Calculated properties

a (0001)-oriented rhombohedral CdSn₂As₂ surface (R3̄m, #166) was studied in r2SCAN+rVV10, where its E_vac − EF equals 4.48 eV.